Simulation summary

Within HSE06+D3(BJ), TiGeTe6 in C2/m is found to have a theoretical E_g (direct) of 0.751 eV and a hole effective mass m_h* harmonically averaged over directions of 0.373 m₀.
Sr2Ag4SnGe3 in C222 was studied in HSEsol, where its density of electronic states g(E) within roughly 0.4 eV on either side of the Fermi level equals 0.336 states/eV per atom.
Within GGA-PBEsol, the (101) surface of BaCo6As4 in I4/mmm (11.2-Å-thick slab) is found to have a workfunction of 4.38 eV.
TaVSi in P4/nmm was studied in PBEsol+DMFT, where its largest lasting magnetic moment of any d shell in the paramagnetic regime equals 0.108 μ_B, its largest instantaneous d-shell magnetic moment equals 1.796 μ_B and its quasiparticle mass enhancement equals 1.125.
Within PBEsol+D3, MgCd2S2Te in P3m1 (remark: doubtful: the gap is so narrow that the bands may be inverted) is found to have a hole effective mass m_h* harmonically averaged over directions of 0.207 m₀.
Within GGA-PBEsol, a neutral missing Sc atom (VSc) in ScIn2S4 in Imma (28-site supercell, all Δμ = 0 relative to the elemental phases) is found to have a defect formation energy of 3.55 eV.
Within DFT-LDA, La5Co2Te in Fmmm is found to have a density of electronic states g(E) within roughly 0.4 eV on either side of the Fermi level of 1.031 states/eV per atom.
Within DD-PBE0, a neutral O interstitial (O_i) in InGaSSe in C2/m (24-atom supercell) is found to have a theoretical largest spacing between adjacent energy levels near the Fermi level of 1.875 eV and a theoretical electronic gap between occupied and empty levels of 1.875 eV.